an O vacancy with added N near the interface of orthorhombic Hf0.5Zr0.5O2(100) on amorphous SiO2 (0.3 Å into the orthorhombic Hf0.5Zr0.5O2 from interface 1) was studied in TASK (remark: one site in one model; a metastable level in HSE06; the same calculation in HSE06 missed its lab check), where its E(0/-1) − Ev, orthorhombic Hf0.5Zr0.5O2 equals 1.35 eV.